{"formula": "C8H10I2", "sg": "C2/c", "xc": "r2SCAN+rVV10", "density [g/cm³]": 2.46}
{"formula": "Hg₂CdTeSe₂", "sg": "Cmc2₁", "xc": "r2SCAN+rVV10", "ΔHf [eV/atom]": -0.3}
{"formula": "Hf₃RhIrCuAl₃", "sg": "P-6", "xc": "r²SCAN", "plasma frequency [eV]": 3.44, "vF,rms [×10⁵ m/s]": 5.67, "ρ0λ product [×10⁻¹⁶ Ω m²]": 25.5, "min. plasma freq. [eV]": 1.38, "Drude plasma energy (maximum over directions) [eV]": 5.63, "ρ0λ along the best axis [×10⁻¹⁶ Ω m²]": 10.1}
{"formula": "Rb2SiF6", "sg": "Fm-3m", "xc": "r2SCAN shifted to the HSE06 gap", "direct absorption edge (α = 10 μm⁻¹) [eV]": 10.68, "optical absorption coefficient for vertical transitions at a wavelength of 589 nm [per μm]": 0.00, "ideal solar cell efficiency for a 0.5 μm thick absorber with direct absorption only [%]": 0.0}
{"formula": "Dy₃Ni₁₃B₂", "sg": "P6/mmm", "xc": "r²SCAN", "electric field gradient Vzz at B [×10²¹ V/m²]": -0.63, "asymmetry parameter of the electric field gradient at B": 0.00, "magnitude of CQ(B) [MHz]": 0.619, "B NQR frequency ν_NQR (highest line) [MHz]": 0.309}
{"formula": "Ca₂Au₂ZnIn₃", "sg": "Cm", "xc": "r²SCAN", "occupation n_5d per Au atom": 9.7, "normalized first moment of the occupied Au 5d projected density of states about EF [eV]": -5.04, "occupation n_3d per Zn atom": 10, "normalized first moment of the occupied Zn 3d projected density of states about EF [eV]": -7.41, "occupation n_5s per In atom": 1.4, "normalized first moment of the occupied In 5s projected density of states about EF [eV]": -5.69}
{"formula": "Gd₂CoPo₂O₆(SO₄)₂", "sg": "P-1", "xc": "r2SCAN+U", "first-neighbor distance r(S–O) [Å]": 1.48, "first-neighbor distance r(Po–O) [Å]": 2.00, "first-neighbor distance r(Co–O) [Å]": 2.03, "first-neighbor distance r(Gd–O) [Å]": 2.25}
{"formula": "ZrFeIr", "sg": "Imma", "xc": "r²SCAN", "average Bader charge of Zr [e]": 1.59, "average Bader charge of Fe [e]": 0.06, "average Bader charge of Ir [e]": -1.65}
{"formula": "Fe₂AlSi", "sg": "Fm-3m", "xc": "r²SCAN", "real part ε1 of the complex permittivity for 633 nm light": 8.5, "dielectric loss factor ε″ at 633 nm wavelength": 17}
{"formula": "Cs2Ga6Ge3S14", "sg": "P-3m1", "xc": "r2SCAN+rVV10", "density-of-states mass of conduction electrons [m₀]": 0.99, "300 K effective density of conduction-band states NC [per cm³]": 2.5e+19, "energy offset of the second conduction band from the first [eV]": 0.06, "hole effective mass [m₀]": 2.1, "valence band DOS mass [m₀]": 2.8, "Nv at room temperature [per cm³]": 1.1e+20}
{"formula": "CsSmGeSe₄", "sg": "P2₁2₁2₁", "xc": "r2SCAN+rVV10 shifted to the HSE06 gap", "index of refraction for a-polarized light (589 nm)": 2.60, "real part of the refractive index for E ∥ b at 589 nm": 2.58, "refractive index along the c axis at 589 nm": 2.43}
{"formula": "MoCr₄Ir", "sg": "F-43m", "xc": "r²SCAN", "magnitude of CQ(Cr) [MHz]": 7.52, "Cr NQR frequency ν_NQR (highest line) [MHz]": 3.76}